SevenNet-l3i5 (machine-learned potential) gives the beryllium zinc mercury telluride BeZnHgTe₃ [Cc] an enthalpy of formation of -0.33 eV per atom.
DFT (PBEsol) gives NbO$_6$Sr$_2$Ti [I4/m] (+1% uniaxial strain along [110]) a near-Fermi-level density of states (DOS, window half-width ≈ 0.2 eV) of 0.212 states/eV per atom, a strain-induced change in total energy of 1.081 meV atom⁻¹ and a stress along the uniaxial loading direction (positive for tension) of 2.785 GPa.
HSE06 hybrid DFT predicts that Zr2RuIn [P4/mmm] (on the lattice of Zr2FeIn) (remark: doubtful: it relaxed to a cell whose proportions differ from the given one's by over 8%; without LO-TO splitting) has a top zone-centre optical mode of 210 cm^-1.
PET-OMAD-S (machine-learned potential) predicts that Ga$_2$MgN$_4$Si [I$\bar{4}$2m] has a compression modulus of 179 GPa.